formula & space group & method & 633 nm k value of the film & film RI at 633 nm \\
\hline
LiGaWMo2O8 & Cm & r²SCAN with the gap of HSE06, with independent particles & 0.00 & 2.54 \\